hexagonal LaUCl$_{6}$ [P$\bar{6}$, No. 174] / r2SCAN+U / ΔE$_{f}$: -2.54 eV per atom
rhombohedral RbPb$_{2}$PuO$_{6}$ [R3, No. 146] / r2SCAN+U / ΔE$_{f}$: -1.83 eV per atom
Na3InBr6 [P-31c] / r2SCAN+rVV10 / ΔE$_{f}$: -1.47 eV per atom
NbMoSi4 [P2] / r2SCAN / ΔE$_{f}$: -0.47 eV per atom
triclinic C$_{15}$H$_{16}$AlN$_{3}$O [P$\bar{1}$, No. 2] / r2SCAN+rVV10 / ΔE$_{f}$: -0.11 eV per atom
tetragonal YHfIr$_{2}$ [P4/mmm, No. 123] / r2SCAN / ΔE$_{f}$: -0.95 eV per atom
rhombohedral ScZr$_{4}$Ni$_{5}$Sn$_{5}$ [R3m, No. 160] / r2SCAN / ΔE$_{f}$: -0.73 eV per atom
cubic BiSb$_{4}$S$_{8}$ [F$\bar{4}$3m, No. 216] / r2SCAN+rVV10 / ΔE$_{f}$: -0.18 eV per atom